## AgNO3 in #18, (0 0 1)-oriented surface, 10.2 Å thick film
HSE06 results
surface energy σ: 0.2 J/m^2

## TiTe4 in #124, (1 1 0)-oriented surface, 13.7 Å thick film
MACE-MPA-0 (machine-learned potential) results
surface energy σ: 0.2 J/m^2

## ZrPdAg in #194, (11-20)-oriented surface, 4.7 Å thick film
EAM (force field) results
surface energy σ: 1.4 J/m^2

## ordered ZnS0.4Se0.2Te0.4 in #119, (1 0 0)-oriented surface, 4.0 Å thick film
r²SCAN+rVV10 results
surface energy σ: 0.4 J/m^2

## Cs2PdS2 in #36, (1 0 0)-oriented surface, 3.7 Å thick film
PBEsol results
surface energy σ: 0.5 J/m^2

## PbSnSSe in #11, (0 1 0)-oriented surface, 6.3 Å thick film
PBEsol results
surface energy σ: 0.5 J/m^2

## Y5Ag in #123, (1 1 0)-oriented surface, 10.0 Å thick film
BLYP results
remark: doubtful: it includes the strain energy of another functional's geometry
surface energy σ: 0.8 J/m^2

## Pd2Au3Sn2 in C2/m, (110) surface, 9.8 Å film
vdW-DF3-opt2 results
remark: doubtful: it includes the strain energy of another functional's geometry
surface energy σ: 1.0 J/m^2

## Co5Ga6 in #71, (0 0 1)-oriented surface, 6.0 Å thick film
MACE-MPA-0 (machine-learned potential) results
surface energy σ: 1.4 J/m^2

## MgFeIr2 in Fm-3m, (110) surface, 8.5 Å film
r2SCAN results
remark: doubtful
surface energy σ: 2.2 J/m^2

## SrCaZn2Si2 in P-3m1, (11-20) surface, 6.3 Å film
r2SCAN results
surface energy σ: 1.2 J/m^2

## Zr2Fe3Si in #194, (10-10)-oriented surface, 4.3 Å thick film
r2SCAN results
surface energy σ: 2.4 J/m^2

## YZrGe in #139, (1 0 0)-oriented surface, 8.2 Å thick film
MACE-MPA-0 (machine-learned potential) results
surface energy σ: 1.4 J/m^2

## RuCoCuAl in #216, (1 1 0)-oriented surface, 6.1 Å thick film
HISS results
remark: doubtful: it includes the strain energy of another functional's geometry
surface energy σ: 1.6 J/m^2

## Sc8PdCu2 in #12, (1 1 0)-oriented surface, 8.9 Å thick film
PET-MAD-S 1.6 (machine-learned potential) results
surface energy σ: 1.6 J/m^2

## Bi3PS3 in #11, (0 1 0)-oriented surface, 4.1 Å thick film
r2SCAN results
remark: doubtful: it includes the strain energy of another functional's geometry
surface energy σ: 0.2 J/m^2

## Y2ScN3 in #164, (11-20)-oriented surface, 5.0 Å thick film
HSE06 results
surface energy σ: 2.8 J/m^2

## CoPd2Ni in #160, (11-20)-oriented surface, 5.3 Å thick film
PET-OMat-S (machine-learned potential) results
surface energy σ: 1.7 J/m^2

## MgIr2Zn6 in #166, (11-20)-oriented surface, 3.6 Å thick film
PET-OMat-S (machine-learned potential) results
surface energy σ: 1.0 J/m^2

## MgHg2S3 in #36, (1 0 0)-oriented surface, 12.3 Å thick film
r2SCAN results
surface energy σ: 0.2 J/m^2

## YAsS in #62, (0 1 0)-oriented surface, 9.4 Å thick film
LDA results
remark: doubtful: it includes the strain energy of another functional's geometry
surface energy σ: 1.5 J/m^2

## ordered Cd0.5Hg0.5S0.5Se0.5 in #31, (1 0 0)-oriented surface, 10.6 Å thick film
Stillinger-Weber (force field) results
surface energy σ: 0.7 J/m^2

## Pd4Au2Cu5 in C2/m, (100) surface, 12.8 Å film
optB88-vdW results
remark: doubtful: it includes the strain energy of another functional's geometry
surface energy σ: 1.8 J/m^2

## LaC8 in #191, (10-11)-oriented surface, 6.3 Å thick film
PBEsol results
surface energy σ: 1.6 J/m^2